trigonal ZnCrTeO6 in P-31c, #163 by r²SCAN → modulus of elasticity in shear 61.5 GPa, Young modulus 162 GPa, Poisson ratio (ν) 0.31, mass per unit volume 5.82 g/cm3, bulk modulus 136 GPa, universal anisotropy index A^U 1.1